Simulation summary

## Ba3TeO6 (R-3, No. 148)
r2SCAN results
incompressibility: 97 GPa

## ZnV2O4 (Cm, No. 8)
r2SCAN+U results
incompressibility: 191 GPa

## Sc2HfAl9 (P4/mmm, No. 123)
r2SCAN results
incompressibility: 100 GPa

## Ta2BP (P63/mmc)
r2SCAN results
incompressibility: 232 GPa